We ran r2SCAN on rhombohedral GaP (gallium phosphide) [No. 166] and found that its min. optical phonon freq. at Γ (imag. as negative) is 77.00 cm⁻¹, its ε<sub>∞</sub> (isotropic average) is 10.97 and its long-wavelength refractive index n<sub>∞</sub> averaged over polarisation directions is 3.313. As measured, GaP (F-43m) has an electronic permittivity of 9.1 (optical dielectric constant) and a refractive index of 3.31.